Computed values

Formula, Symmetry, System, Method, Result
4H-SiC, P63mc, "Be on Si's site next to N on C's site, 4H polytype, charge 0, spin 1/2, on the hexagonal site of C and the hexagonal site of Si, about Cs symmetry", HSE06 hybrid DFT, net spin on all the Be atoms 0.06 electrons; net spin on all the C atoms 0.89 electrons; net spin on all the N atoms 0.01 electrons; net spin on all the Si atoms 0.04 electrons
C, Fd-3m, "pair made of substitutional Si and substitutional Be, spin-1/2 defect with charge -1 in a roughly C_3v configuration", PBEsol on HSE06 geometries, net spin on all the Be atoms 0.22 electrons; net spin on all the C atoms 0.52 electrons; net spin on all the Si atoms 0.26 electrons
wurtzite GaN, P63mc, "Be on Ga's site next to a vacancy of Ga, charge -1, spin 3/2, about C1 symmetry", PBEsol on HSE06 geometries, net spin on all the Be atoms 0.00 electrons; net spin on all the Ga atoms 0.02 electrons; net spin on all the N atoms 2.98 electrons